Simulation summary

formula; symmetry; theory; remark; largest atomic magnetic moment [Bohr magnetons]; saturation magnetic polarisation J_s [T]; energy change from FM to the most stable non-FM ordering [meV per magnetic atom]
V₂LuCaO₆; P2₁; r2SCAN+U; the magnetic order is undecided; 1.39; 0.32; 1
V₄HO₈P; P4/n; r2SCAN+U; -; 1.43; 0.00; -36.2